DFT results

- B2 ScZn: rev-vdW-DF2 minimum Sc-Sc distance 3.327 Å, shortest scandium-zinc distance 2.881 Å, minimum Zn-Zn distance 3.327 Å